{"compound": "NbPt6Sn", "space_group": "P4/mmm, #123", "system": "neutral vacancy on the tin sublattice, 32 atoms/cell", "method": "r²SCAN+SOC", "electronic DOS in a window of about ±0.4 eV centered on the Fermi energy [states/eV per atom]": 0.433}